Computed values

vdW-DF3-opt1 run on Au6In2Sn(010) slab (No. 12), thickness t = 8.0 Å (remark: doubtful) finished: density of states within about 0.2 eV of the Fermi level = 0.341 states/eV per atom
HSEsol run on Mn2Ni4Zn3 (No. 12) finished: density of states within about 0.2 eV of the Fermi level = 0.304 states/eV per atom, spin polarisation near the Fermi level = -24.49 %, largest spin moment on one atom = 3.966 μB
DFT-r2SCAN run on ScSe2Y(11-20) slab (No. 160), thickness t = 3.8 Å finished: density of states within about 0.2 eV of the Fermi level = 0.824 states/eV per atom
r²SCAN+SOC run on ScPdSi (P-6m2), (11-20) surface, 8.4 Å film finished: density of states within about 0.2 eV of the Fermi level = 0.385 states/eV per atom
DFT-r2SCAN run on PdSeTe (No. 11) finished: density of states within about 0.2 eV of the Fermi level = 0.440 states/eV per atom
r²SCAN+SOC run on In6PtSr2(0001) slab (No. 164), thickness t = 12.6 Å (remark: doubtful) finished: density of states within about 0.2 eV of the Fermi level = 0.667 states/eV per atom
r²SCAN+rVV10 run on Nb2Ni7(001) slab (No. 12), thickness t = 5.9 Å (remark: doubtful) finished: density of states within about 0.2 eV of the Fermi level = 1.040 states/eV per atom
HISS run on AgCuNiSn(10-10) slab (No. 166), thickness t = 3.8 Å finished: density of states within about 0.2 eV of the Fermi level = 0.296 states/eV per atom
DFT (LDA) run on GaSnTe (No. 166), free-standing 2D crystal, number of layers: 2 finished: density of states within about 0.2 eV of the Fermi level = 0.121 states/eV per atom
DFT-HSE06 run on Ta2Zr(10-10) slab (No. 194), thickness t = 4.8 Å finished: density of states within about 0.2 eV of the Fermi level = 0.887 states/eV per atom
DFT-HSE06 run on HfIr2Zn(110) slab (No. 225), thickness t = 11.0 Å (remark: doubtful) finished: density of states within about 0.2 eV of the Fermi level = 0.419 states/eV per atom
DFT-PBEsol run on Mo3V, slab model of the (010) surface, parent-cubic {110} orientation, thickness of about 9 Å, with replacement of the outermost vanadium by titanium (remark: doubtful) finished: density of states within about 0.2 eV of the Fermi level = 0.910 states/eV per atom